First-principles data

crystal & symmetry & case & functional & remark & result & observed \\
\hline
monoclinic InSe & C2/m & - & LDA & - & calculated direct band gap 0.978 eV & InSe (rhombohedral, R3m): smallest direct gap = 1.35 eV \\
FeIr$_3$PtNi$_3$ & P$\bar{4}$m2 & - & PET-OMat-S (machine-learned potential) & - & E$_{form}$ -0.01 eV/atom & - \\
TlMnLaMoO$_6$ & F$\bar{4}$3m & constrained to the TlMgLaMoO$_6$ lattice & AM05 & - & magnetization M 0.37 μ_B/atom & - \\
LiCu4PAs2 & P4/mmm & at 16 GPa & GGA-PBEsol & - & unit-cell parameter a 3.305 Å; c lattice constant 11.11 Å; density 6.046 g cm⁻³; average nearest-neighbor distance ⟨d$_{NN}$⟩ 2.274 Å; minimum first-shell distance around As 2.230 Å; distance from arsenic to the furthest atom in its first coordination sphere 2.390 Å & - \\
C54 TiSi$_2$ & - & +2% uniaxial deformation along [010] & LDA & - & D(E) averaged from about 0.2 eV below to about 0.2 eV above E$_F$ 0.373 states/eV per atom; E$_{strained}$ − E$_{unstrained}$ 5.388 meV atom⁻¹; σ$_{uniaxial}$ (tensile > 0) 6.221 GPa & - \\
KTlH$_4$N$_2$ & Pm & - & LDA & - & density 4.653 g cm⁻³; average nearest-neighbor distance ⟨d$_{NN}$⟩ 1.400 Å; unit-cell parameter a 5.191 Å; cell parameter along the b axis 3.508 Å; c lattice constant 5.723 Å; β (conventional cell) 109.4 ° & - \\
In2AlN3 & Cmc21 & - & PET-OMat-S+D3(BJ) (machine-learned potential) & - & V/N 13.7 Å³ per atom & - \\
HfZr3AlN3 & P-6m2 & - & PET-OMAD-S (machine-learned potential) & - & second-order elastic constant C$_{44}$ 125.9 GPa; Poisson's ratio (Hill) 0.238; longitudinal wave velocity of the polycrystalline aggregate 6.429 km/s; transverse wave speed c$_T$ in a polycrystalline solid 3.770 km/s; Debye temperature from elastic wave velocities 518.7 K & - \\
AuPd$_3$ & I4/mmm & - & GGA-PBEsol & - & D(E) averaged from about 0.2 eV below to about 0.2 eV above E$_F$ 1.450 states/eV per atom; average band velocity magnitude at E$_F$ 2.516 10⁵ m/s & - \\
BiVTe$_4$ & P$\bar{6}$m2 & - & LDA & - & D(E) averaged from about 0.2 eV below to about 0.2 eV above E$_F$ 0.630 states/eV per atom; near-E$_F$ spin polarization -25.73 %; largest on-site spin moment 0.913 Bohr magnetons & - \\
CaTi$_2$SnO$_6$ & Fm$\bar{3}$m & - & GGA-PBE & - & average electron effective mass 0.60 m_0 & - \\
InTe & P6$_3$/mmc & - & PBE+D3 & doubtful: it includes the strain energy of another functional's geometry & E$_{form}$ -0.34 eV/atom & InTe (I4/mcm): formation enthalpy = -0.373 eV/atom (298 K) \\
SbTaBi2Br2 & P-6m2 & on the lattice of SbTaBi2Cl2 & LDA & - & D(E) averaged from about 0.2 eV below to about 0.2 eV above E$_F$ 0.476 states/eV per atom & - \\
Mn4Ni3Pd & Im-3m & +3% biaxial strain in the (111) plane & LDA & doubtful & E$_{strained}$ − E$_{unstrained}$ 23.71 meV atom⁻¹ & - \\
FeCo & Pm$\bar{3}$m & constrained to the TiCo lattice & SCAN & doubtful & D(E) averaged from about 0.2 eV below to about 0.2 eV above E$_F$ 0.260 states/eV per atom; average band velocity magnitude at E$_F$ 8.106 10⁵ m/s; near-E$_F$ spin polarization 13.29 % & - \\
ZrRuN2 & R-3m & -1.5% uniaxial strain along [11-20] & SevenNet-0+D3(BJ) (machine-learned potential) & without LO-TO splitting & ω$_{max}$(Γ) 390 cm⁻¹ & - \\
ScGaY$_2$N$_4$ & P$\bar{4}$2m & - & GGA-PBEsol & - & V/N 15.2 Å³ per atom & - \\
Ge$_7$Sn & P3m1 & - & PET-OMat-S (machine-learned potential) & - & E$_{form}$ 0.03 eV/atom & - \\
wurtzite SnC & P63mc & - & HSE06@PBE & - & calculated E$_{gap}$ 1.76 eV & - \\
Na$_3$LiZn$_2$S$_4$ & Imm2 & +1.6% uniaxial deformation along [100] & MACE-MPA-0 (machine-learned potential) & - & V/N 21.4 Å³ per atom & - \\
GaB$_3$N$_3$P & P3m1 & constrained to the AlB$_3$N$_3$P lattice & PBE+D3(BJ) & - & D(E) averaged from about 0.2 eV below to about 0.2 eV above E$_F$ 0.177 states/eV per atom & - \\
Fe$_3$Ag$_2$Co$_3$Ga$_2$ & P4mm & constrained to the Fe$_3$Rh$_2$Co$_3$Ga$_2$ lattice & GGA-PBE & - & magnetization M 1.24 μ_B/atom & - \\
Ba$_2$PbWO$_6$ & I4/m & - & PET-OMat-S (machine-learned potential) & without LO-TO splitting & ω$_{max}$(Γ) 757 cm⁻¹ & - \\
In$_3$Na$_5$O$_4$ & Pmm2 & +1% uniaxial deformation along [010] & r²SCAN & doubtful & D(E) averaged from about 0.4 eV below to about 0.4 eV above E$_F$ 0.119 states/eV per atom & - \\
LaGaB2O6 & R3 & - & GGA-PBE & - & V/N 12.0 Å³ per atom & - \\
Co$_2$PBr & P$\bar{6}$m2 & - & GGA-PBEsol & doubtful & D(E) averaged from about 0.2 eV below to about 0.2 eV above E$_F$ 0.509 states/eV per atom & - \\
CoAg$_2$Cu$_5$ & P3m1 & -0.75% uniaxial deformation along [1$\bar{1}$00] & PET-OMat-S (machine-learned potential) & - & E$_{strained}$ − E$_{unstrained}$ 0.271 meV atom⁻¹; σ$_{uniaxial}$ (tensile > 0) -0.863 GPa & - \\
TaSTe & R3m & - & PBE+D3(BJ) & - & V/N 21.9 Å³ per atom & - \\
HfVO$_4$ & P2$_1$ & spin-paired calculation & PBE+U & doubtful: it includes the strain energy of another functional's geometry & ΔE with respect to the FM-initialized state 1005 meV per V atom & - \\
PdIn$_3$ & I4/mmm & - & GGA-PBEsol & - & E$_{form}$ -0.12 eV/atom & - \\
bcc Co & - & - & rSCAN & - & magnetization M 1.91 μ_B/atom & saturation moment per atom = 1.41 μB (bcc) \\
In$_7$P$_4$As$_3$ & Cm & under biaxial strain of +2.4% in the (001) plane & GGA-PBEsol & - & V/N 27.3 Å³ per atom & - \\